Simulation summary

[HSE06 hybrid DFT] BrClCu2I2O4Sr4 (Amm2, orthorhombic) (remark: doubtful: it includes the strain energy of another functional's geometry): formation enthalpy = -1.98 eV atom⁻¹
[PET-OMAD-S (machine-learned potential)] Cu12GaGe3 (Fmm2): formation enthalpy = -0.06 eV atom⁻¹